First-principles data

Crystal  Symmetry  Theory  Remark  Result
Rb2HfSi3O9  P63/m  DFT (r2SCAN)  -  ΔE(VB1–VB2) 0.00 eV
Sn6SbAs2Te3  C2/m  r²SCAN+rVV10  -  mean energy of the filled tellurium 5s states measured from the Fermi level -11.45 eV; per-atom electron population of the occupied Te(5p) states 4.2; mean energy of the filled tellurium 5p states measured from the Fermi level -3.04 eV
Mn2CuSn2  Pmma  DFT (r2SCAN)  -  average volume of manganese atoms by Bader partitioning 13.0 Å^3; average volume of copper atoms by Bader partitioning 15.4 Å^3; average volume of tin atoms by Bader partitioning 23.6 Å^3
NbBiSr2O6  P4mm  DFT (r2SCAN)  -  enthalpy of formation -2.61 eV atom⁻¹
AcPbTlBr6  P42nm  r²SCAN+rVV10  -  per-atom electron population of the occupied Ac(6d) states 1.6; per-atom electron population of the occupied Ac(5f) states 0.4; centroid of the occupied Ac 5f PDOS (E_VBM = 0) -1.50 eV; per-atom electron population of the occupied Br(4p) states 5.4; centroid of the occupied Br 4p PDOS (E_VBM = 0) -1.74 eV
Ga2Co7Y3  R-3m  DFT (r2SCAN)  metallic, and in good metals electrons carry most of the heat  K/μ 2.37; longitudinal sound velocity 4.99 km/s; shear wave velocity 2.59 km/s; Debye-averaged speed of sound 2.90 km/s; Debye temperature θ_D 349 K; κ_min 0.92 W/m-K
Fe3MnZr2  P63/mmc  DFT (r2SCAN)  -  enthalpy of formation -0.17 eV atom⁻¹
Ga3Fe2Y3O12 garnet  -  r²SCAN+U  -  E above hull 0.0 meV atom⁻¹; crystal density 5.51 g/cm3